Simulation summary

bare amorphous InGaZnO4, C atom (in C6H18N3Ti; bonded to 3 H and N; one of 6 alike) of reacted Ti(NMe2)4 (split into C6H18N3Ti (on O and Zn) and C2H6N (on Ga)), coverage 0.86 per nm² by r2SCAN on r2SCAN+rVV10 geometries (remark: one small patch, and a learned potential made the glass; other products may be lower) → ground-state q_Bader(C) 0.25 e, Bader charge on core-ionised C, counting the hole's positive charge -0.81 e, adsorbate's uptake of Bader electrons in response to core ionisation (overstates the charge transfer) 0.15, peak-to-peak variation of the initial-state carbon 1s shift among like atoms 0.60 eV
bare Si(100) slab with p(2×2) dimer buckling, C atom (bonded to O and 2 C, and to Si of the surface) of intact adsorbed acetone, adsorption density 0.85 nm⁻² by PBEsol ΔSCF on r2SCAN+rVV10 geometries (remark: not checked against measurements) → core-level C 1s binding-energy shift (relative to C bonded to O and 2 C in gaseous acetone) -3.15 eV
wurtzite ZnO (P63mc), F on O's site by DD-RSH-CAM (remark: a further charge may be stable; this method missed its lab check) → most positive stable charge 1 e, minimum stable charge state 0.00 e
amorphous Si3N4 with NH2 and NH surface densities of 4.3 and 4.3 nm⁻², respectively, surface N atom (bonded to 2 H and 2 Si; donating an H bond to Br; 1.0 Å below the adsorbate-free surface's top heavy atom) beside reacted HBr (split into Br (with no bond to the surface) and H (on N)), adsorption density 0.86 nm⁻² by HSE06 ΔSCF on r2SCAN+rVV10 geometries (remark: its lab check passed, but had no case like this; one small patch, and a learned potential made the glass; the surface is metastable, as it has a lower form; other products may be lower) → N 1s core-level binding energy (CLBE, from the surface's pre-adsorption vacuum level, aligned to one measured peak) 403.54 eV, nitrogen 1s core-electron binding energy shift (ΔCEBE) from the same level in the substrate 2.47 eV
Si0.5Ge0.5(100)-(2×1), with one H on each dimer atom, surface Ge atom (bonded to 3 Si, and to Mo of the adsorbate; level with the adsorbate-free surface's top heavy atom) beside reacted MoO2Cl2 (split into Cl2HMoO (with H from the slab, on Ge) and O (on Si)), coverage 0.82 per nm² by HSE06 ΔSCF on r2SCAN+rVV10 geometries (remark: its lab check passed, but had no case like this; one random arrangement of the alloy; a 3p hole stands in for the 3d one; other products may be lower) → Ge 3d5/2 core-level binding energy (CLBE, from the surface's pre-adsorption vacuum level, aligned to one measured peak) 33.91 eV, germanium 3d5/2 core-electron binding energy shift (ΔCEBE) from the same level in the substrate 0.22 eV
aqueous Si-Br bond hydrolysis in the halogen-etched Si model cluster SiH2(SiH3)-Br, microsolvated by 3 additional waters, in pure water, associative channel by ωB97M-V/SMD//B3LYP-D4 (remark: this method missed its lab check) → ΔG(separated reactants → reactant complex) at 25 °C 23.9 kJ/mol, ΔG of the adduct intermediate with respect to the separate reactants at 25 °C 8.4 kJ/mol, ΔGPC relative to isolated reactants (T = 25 °C) -11.2 kJ/mol
gas-phase dissociative ionization e⁻ + Mg(iPr)Cl → Mg(iPr)⁺ + Cl + 2 e⁻ by CCSD(T)//ωB97X-D3(BJ) (remark: not checked against measurements) → reaction threshold energy from thermochemistry at 0 K 11.12 eV
electron-induced cleavage of a free AlH2(SH) molecule into neutral AlH2, the SH⁺ fragment ion and 2 outgoing electrons by ωB97M-V//ωB97X-D3(BJ) (remark: not checked against measurements) → reaction threshold energy from thermochemistry at 0 K 14.57 eV
gas-phase DEA channel SiH2(NSi2H6) + e⁻ → SiH2 + NSi2H6⁻ by PBE0-D3(BJ)//ωB97X-D3(BJ) (remark: not checked against measurements) → reaction threshold energy from thermochemistry at 0 K 0.95 eV
S at the Σ9 (221)[1-10] symmetric tilt grain boundary in fcc Rh, interstitial, 2.31 solute atoms per nm² by PBEsol + Landauer transport (remark: the same calculation in r2SCAN missed its lab check on pure metals' clean boundaries; may not be converged) → change in specific resistance relative to the clean grain boundary 0.084 fΩ m², area-specific resistance 0.492 fΩ m², mean electron reflectivity 52.4 %, Landauer G/A 1.067 ×10¹⁵ S/m²
fluorinated monoclinic HfO2(-111) surface (18.3 F/nm²), F atom (bonded to C; one of 6 alike) of intact adsorbed hexafluoroacetylacetone (enol), adsorption density 0.76 nm⁻² by r2SCAN ΔSCF on r2SCAN+rVV10 geometries (remark: not checked against measurements; the surface is metastable, as it has a lower form; a bond of the surface opens) → ΔEB(F 1s) vs. Hhfac(g) (F bound to C, 1.34 Å from its heavy neighbor) -0.14 eV, initial-state part of the F 1s shift (relative to F bonded to C in gaseous Hhfac, 1.34 Å from its heavy neighbour) 0.69 eV, final-state (screening) part of the F 1s shift (relative to F bonded to C in gaseous Hhfac, 1.34 Å from its heavy neighbour) -0.83 eV
HCl adsorbed on the Ru(0001) surface precovered with 6.9 × 10^14 Cl atoms/cm², surface cell area 1.02 nm² by rev-vdW-DF2 (remark: an adsorbed state may be short-lived) → Cl–H bond length in the adsorbate 1.31 Å
gas-phase dissociative ionization e⁻ + WCp2H → WCp2⁺ + H + 2 e⁻ by ωB97M-V//ωB97X-D3(BJ) (remark: not checked against measurements) → reaction threshold energy from thermochemistry at 0 K 8.72 eV
methylated a-SiO2 (SiOCH model) with 2.8 Si-CH3 and 1.4 OH per nm², reaction O-H* + Ru(cymene)(chd) → O-Ru(cymene)(chd·H)* (Ru(cymene)(chd) = (1,3-cyclohexadiene)(p-cymene)ruthenium) at a full inhibitor layer of (dimethylamino)trimethylsilane (bound by SiMe3(NMe2) + H* → SiC3H9* + C2H7N; 0.7 per nm²), 1.45 nm² surface unit cell, gas-phase pressure of 10 Pa by transition-state theory on HSE06-D3(BJ)//r2SCAN+rVV10 (remark: not checked against measurements; from a constrained structure, not a true saddle; one patch of a glass that a learned potential made; the product can fall back, so it assumes a further step that takes 1 s; the slab may have a lower form; with estimated vibrations) → lg(r_net / s⁻¹) per site, competing pathways excluded, T = 150 °C -15.0, lg(r_net / s⁻¹) per site, competing pathways excluded, T = 250 °C -13.8, lg(r_net / s⁻¹) per site, competing pathways excluded, T = 350 °C -14.2
uptake of dissolved NH3 by the aqueous [Au(H2O)2]⁺ cation to form [Au(NH3)(H2O)]⁺ with loss of one H2O by PBE0-D3(BJ)/SMD//B3LYP-D4 with 12 explicit outer waters (remark: the same calculation in ωB97M-V/SMD missed its lab check; the method's mean absolute error on like measurements is 2.2 log units) → log10 of the complex formation constant at 25 °C 9.5
PtCd (No. 123), geometry optimized at the r²SCAN level by r2SCAN + Boltzmann transport with a constant mean free path (remark: this method missed its lab check; the mean Hall coefficient's sign depends on the scattering that is assumed) → ordinary Hall coefficient R0 at 295 K in a weak field parallel to a (negative for electron-like carriers) -0.531 ×10⁻¹⁰ m³/C, initial slope dρ_H/dB of the ordinary Hall resistivity at 295 K for B ∥ c (negative if electron-like) 4.00 ×10⁻¹⁰ m³/C, direction-averaged initial slope dρ_H/dB of the ordinary Hall resistivity at 295 K (negative if electron-like) 0.978 ×10⁻¹⁰ m³/C